DFT results

Formula, Case, Functional, Remark, "Transition-state destabilisation relative to the clean surface, both energies referenced to the gas (positive = less stable) [eV]"
reaction Ir(hfac)(CO)2* → Ir(CO)2* + hfac* on Ir(211) precovered with 7.7 O per nm², "1.82 nm² cell, hfac: hexafluoroacetylacetonate", RPBE//rev-vdW-DF2, it binds differently on the clean surface, 3.73
ALD surface step RhCl(CO)₂* + B* → Rh(CO)₂* + BCl* on Rh(211) with 10.3 nm⁻² of preadsorbed B, surface cell area 1.07 nm², optB88-vdW//rev-vdW-DF2, the same calculation in rev-vdW-DF2 missed its lab check on clean surfaces' barriers; the surface itself rearranges; the clean surface was searched harder than the layer, 0.89
the reaction Si2H6* → 2 SiH3* on Si-terminated tetragonal MoSi2(112) precovered with 16.9 F per nm², 1.24 nm² cell, r2SCAN+rVV10//rev-vdW-DF2, "the same calculation in rev-vdW-DF2 missed its lab check on clean surfaces' barriers; the layer has a lower arrangement that the search missed; the surface itself rearranges; the layer rearranges into a higher form than its reference, and a lower one may exist; may include a further rebuilding of the surface; only an estimate, as no saddle converged; it binds differently on the clean surface", 3.83
the reaction IrCl(CO)3* + H* → Ir(CO)3* + HCl* on Al/Ir-terminated IrAl(110) precovered with 7.8 H per nm², 1.02 nm² cell, optB88-vdW//rev-vdW-DF2, "the same calculation in rev-vdW-DF2 missed its lab check on clean surfaces' barriers; the layer rearranges into a higher form than its reference, and a lower one may exist; the clean surface's value is doubtful", 0.42
reaction Ru(Me-amd)2(CO)2* → Ru(Me-amd)2(CO)* + CO* on Ru(0001) precovered with 10.1 H per nm², "1.59 nm² cell, Me-amd: N,N'-dimethylacetamidinate", RPBE//rev-vdW-DF2, the search may have missed a lower arrangement of the layer; the clean surface was searched harder than the layer, 1.32
reaction Co(tmeda)Cl2* → Co(CH3N(CH2)CH2CH2N(CH3)CH3)Cl2* + H* on Si-terminated CoSi2(111) precovered with 6.1 I per nm², "1.49 nm² cell, tmeda: tetramethylethylenediamine", r2SCAN+rVV10//rev-vdW-DF2, "the same calculation in rev-vdW-DF2 missed its lab check on clean surfaces' barriers; the layer rearranges into a higher form than its reference, and a lower one may exist; the search may have missed a lower arrangement of the layer; the barrier may be too low, as DFT didn't follow the whole path; the clean surface was searched harder than the layer; it binds differently on the clean surface", 1.50
the reaction AlH(CH3)2* → Al(CH3)2* + H* on Al-terminated θ-CuAl2(001) precovered with 1.1 iPr-amd per nm², "1.83 nm² cell, iPr-amd: N,N'-diisopropylacetamidinate", rev-vdW-DF2, this method missed its lab check on clean surfaces' barriers; the clean surface's cell may differ in width, 0.02
reaction Ni(EtCp)2* → Ni(cyclo[C(CHCH3)CHCHCHCH])(EtCp)* + H* on Al/Ni-terminated NiAl(110) precovered with 21.9 Ni per nm², surface cell area 1.64 nm², rev-vdW-DF2, this method missed its lab check on clean surfaces' barriers; the program warned about an electronic state; it binds differently on the clean surface, -1.60
the reaction Ru(acac)2(CO)2* → Ru(acac)(CO)2* + acac* on Al-terminated RuAl(100) precovered with 14.9 Al per nm², "1.61 nm² cell, acac: acetylacetonate", rev-vdW-DF2, this method missed its lab check on clean surfaces' barriers; the layer is metastable; the clean surface was searched harder than the layer; DFT didn't follow the whole path; it binds differently on the clean surface, 2.48
reaction Ni(CH2CHCH2)(Cp)* → Ni(CH2CHCH2)* + (Cp)* on Si-terminated NiSi2(111) precovered with 15.6 Ni per nm², surface cell area 1.15 nm², optB88-vdW//rev-vdW-DF2, "the same calculation in rev-vdW-DF2 missed its lab check on clean surfaces' barriers; close to its periodic image, so may depend on the cell's size; it binds differently on the clean surface; the clean surface's value is doubtful", -0.79
SiCl₃OH* dissociation into SiCl₂OH* and Cl* on Si-terminated Mo₃Si(110) with 11.8 preadsorbed O atoms per nm², surface cell area 1.35 nm², r2SCAN+rVV10//rev-vdW-DF2, the same calculation in rev-vdW-DF2 missed its lab check on clean surfaces' barriers; the layer has a lower arrangement that the search missed; the surface itself rearranges; the clean surface's value is doubtful, 0.64
reaction Al(CH₃)₂Cl* → Al(CH₃)Cl* + CH₃* on Al/Co-terminated CoAl(110) precovered with 6.6 CO per nm², surface cell area 0.91 nm², optB88-vdW//rev-vdW-DF2, "the same calculation in rev-vdW-DF2 missed its lab check on clean surfaces' barriers; the saddle has no imaginary mode on a rigid slab; the layer rearranges into a higher form than its reference, and a lower one may exist; it binds differently on the clean surface", 0.52
the reaction CH3CH2I* → CH2CH2I* + H* on Mo(110) precovered with 1.8 CH2CHCHCH2 per nm², 1.12 nm² cell, optB88-vdW//rev-vdW-DF2, the same calculation in rev-vdW-DF2 missed its lab check on clean surfaces' barriers; the layer has a lower arrangement that the search missed; the clean surface's value is doubtful; the saddle is mainly another motion than the bond's breaking; further bonds break past the saddle, 0.20
"H transfer from adsorbed SiH₃CH₃ to the surface, leaving adsorbed SiH₂CH₃, on Si-terminated C54-TiSi₂(111) already bearing 1.7 C₆H₆ per square nanometer", surface cell area 1.82 nm², RPBE//rev-vdW-DF2, it binds differently on the clean surface; the clean surface's cell may differ in width; the clean surface's value is doubtful, 0.12
the reaction CH2C* → CHC* + H* on Al-terminated Al3Ti(110) precovered with 10.7 C per nm², 1.4 nm² cell, optB88-vdW//rev-vdW-DF2, the same calculation in rev-vdW-DF2 missed its lab check on clean surfaces' barriers; the layer has a lower arrangement that the search missed; the surface itself rearranges; counts from the reactant's rearranged layer; may include a further rebuilding of the surface, -1.28
SiH₃N(CH₃)₂* dissociation into SiH₂N(CH₃)₂* and H* on Si-terminated TaSi₂(10-12) with 7.9 preadsorbed Cl atoms per nm², surface cell area 1.53 nm², rev-vdW-DF2, "this method missed its lab check on clean surfaces' barriers; the layer has a lower arrangement that the search missed; the surface itself rearranges; the layer rearranges into a higher form than its reference, and a lower one may exist; may include a further rebuilding of the surface", 1.01
"elementary step SiH₃Cl* → SiH₃* + Cl* on RuSi(110) (CsCl structure, Ru/Si termination) precovered with 13.4 O nm⁻²", surface cell area 0.97 nm², optB88-vdW//rev-vdW-DF2, "the same calculation in rev-vdW-DF2 missed its lab check on clean surfaces' barriers; the layer has a lower arrangement that the search missed; the barrier may be too high, as the path starts above the reactants' lowest state; the surface itself rearranges; counts from the reactant's rearranged layer; the top may be too high, as its layer is in a higher form than the reactant's; may include a further rebuilding of the surface; it binds differently on the clean surface", 3.04
reaction Si2Cl6* → SiCl2SiCl3* + Cl* on Si-terminated PtSi(011) (axes b < a < c) precovered with 5.7 Cl per nm², surface cell area 1.58 nm², RPBE//rev-vdW-DF2, the surface itself rearranges; DFT didn't follow the whole path; it binds differently on the clean surface, 2.48
reaction NiCp2* → Ni(Cp)* + (Cp)* on Ni/Si-terminated NiSi(111) precovered with 2.6 N(CH3)2 per nm², surface cell area 1.54 nm², optB88-vdW//rev-vdW-DF2, "the same calculation in rev-vdW-DF2 missed its lab check on clean surfaces' barriers; only an estimate, as no saddle converged; the clean surface's value is doubtful", 0.59
W(CH₃)₆* + H* ⟶ W(CH₃)₅* + CH₄* over the Si-terminated tetragonal-phase WSi₂(112) slab precovered with 7.2 H atoms per nm², surface cell area 1.24 nm², r2SCAN+rVV10//rev-vdW-DF2, the same calculation in rev-vdW-DF2 missed its lab check on clean surfaces' barriers, -0.40
the reaction AlCl3* → AlCl2* + Cl* on Al-terminated γ-TiAl(110) precovered with 6.6 I per nm², 1.37 nm² cell, RPBE//rev-vdW-DF2, "the barrier may be far too high, as the path may not begin at the reactant's lowest pose; the surface itself rearranges; may include a further rebuilding of the surface; it binds differently on the clean surface", 2.03
reaction Si2Cl6* → 2 SiCl3* on Ni-terminated δ-Ni2Si(100) (axes b < a < c) precovered with 3.8 Cl per nm², surface cell area 1.05 nm², optB88-vdW//rev-vdW-DF2, "the same calculation in rev-vdW-DF2 missed its lab check on clean surfaces' barriers; the barrier may be too high, as the path starts above the reactants' lowest state; the surface itself rearranges; the layer rearranges into a higher form than its reference, and a lower one may exist; only an estimate, as no saddle converged; the clean surface's value is doubtful", 0.00
reaction IrF2* + H* → IrF* + HF* on Si-terminated IrSi(011) (axes b < a < c) precovered with 10.2 F per nm², surface cell area 1.57 nm², RPBE//rev-vdW-DF2, the layer has a lower arrangement that the search missed; the surface itself rearranges; the search may have missed a lower arrangement of the layer; may include a further rebuilding of the surface; the clean surface's value is doubtful, 1.96
"elementary step SiH₂I₂* → SiH₂I* + I* on the F-precovered (10.1 per nm²) Si-terminated RhSi(011) surface of MnP type, axes b < a < c", surface cell area 1.58 nm², RPBE//rev-vdW-DF2, "the layer has a lower arrangement that the search missed; the barrier may be too high, as the path starts above the reactants' lowest state; the surface itself rearranges; counts from the reactant's rearranged layer; the top may be too high, as its layer is in a higher form than the reactant's; may include a further rebuilding of the surface; the clean surface's value is doubtful", 3.08